DFT results

With transition-state theory on optB88-vdW//r2SCAN+rVV10 (no better than guessing on published processes), we obtain for the initial uptake of RuO4 after the inhibitor 1,2,4-triazole (100 Pa; a full layer wherever it stays) on clean TiN(100) vs. a-SiO2 with 4.1 OH/nm² (precursor at 10 Pa) (remark: r2SCAN+rVV10 missed its lab check on sticking probabilities; first steps on ideal surfaces, not a film's selectivity; one patch of a glass that a learned potential made; the limits are for a further step that takes 1 s or no time; the slab has a lower form; this approach missed its lab check on selectivity; uptake on TiN(100) is rough) a lower limit of log10 of the uptake rate on TiN(100) over that on SiO2 at 150 °C of -6.0, a lower limit of log10 of the uptake rate on TiN(100) over that on SiO2 at 250 °C of -4.7, an upper-bound log10 uptake-rate ratio TiN(100)/SiO2 at 150 °C of 6.1 and an upper-bound log10 uptake-rate ratio TiN(100)/SiO2 at 250 °C of 7.3.